Computed values

## BaPb2(CO3)2F2 in R-3m, (01-12) surface, ending in F over PbO and C, from the bulk band edges
HSE06 results
ionization potential: 7.0 eV

## (100)-oriented KSm(SO4)2·H2O surface in P21/c, top layer O (out of OH), then O (out of SO), S (out of SO), O, H (out of OH) and O, from the bulk band edges
r2SCAN results
remark: 4f levels left out
ionization potential: 8.9 eV

## (100)-oriented Zn4P6N12S surface in I-43m, top layer a half-occupied layer of P, then 2 Zn, from the bulk band edges
HSE06 results
ionization potential: 7.3 eV

## (20-1)-oriented ordered CuAlSe1.5S0.5 surface in C2, top layer Cu, then S, from the bulk band edges
HSE06 results
ionization potential: 5.9 eV

## (10-14)-oriented RbLuS2 surface in R-3m, top layer S, then RbLu, from the bulk band edges
HSE06 results
ionization potential: 5.1 eV

## (11-20)-oriented Ba12Cl5F19 surface in P-62m, top layer Cl2F, then 2 F, from the bulk band edges
r2SCAN results
ionization potential: 7.5 eV

## (001)-oriented AgIn3P2Se2 surface in P-4m2, top layer a half-occupied layer of Ag, then Se, from the bulk band edges
HSE06 results
ionization potential: 5.5 eV

## (01-18)-oriented TeSe2 surface in R-3m, top layer Se, then Te, from the bulk band edges
HSE06 results
ionization potential: 5.3 eV

## (001)-oriented BaP2 surface in P21/c, top layer P, then Ba and P, from the bulk band edges
r2SCAN+rVV10 results
ionization potential: 3.7 eV

## (001)-oriented double perovskite Ca2NiWO6 surface, top layer Ca2O2, then 2 O, from the bulk band edges
HSE06 results
ionization potential: 5.4 eV

## MgSn2O3 in Pnma, (001) surface, ending in O over Sn, from the bulk band edges
r2SCAN results
ionization potential: 4.9 eV

## (100)-oriented Sr3MoN4 surface in C2/c, top layer N, then N and Sr, from the bulk band edges
r2SCAN results
ionization potential: 4.5 eV

## (110)-oriented ordered AgAlSe0.5S1.5 surface in C2, top layer Se, then Al, from the bulk band edges
HSE06 results
ionization potential: 6.8 eV

## (001)-oriented Se2O5 surface in P21/c, top layer O, then O and Se, from the bulk band edges
HSE06 results
ionization potential: 9.0 eV

## (010)-oriented ordered Sr0.25Ca0.75Te surface in Cmmm, top layer SrCaTe2, then Ca2Te2, from the bulk band edges
r2SCAN+rVV10 results
ionization potential: 4.6 eV

## (101)-oriented La7GdO12 surface in I212121, top layer La3GdO6, then O, from the bulk band edges
r2SCAN results
ionization potential: 4.6 eV